First-principles data

Within DFT (r2SCAN), Li2SiN4S (I-4, no. 82) (temperature: 300) is found to have a lattice thermal conductivity along [001] at 300 K obtained by solving the BTE with r2SCAN force constants of 40.97 W m-1 K-1.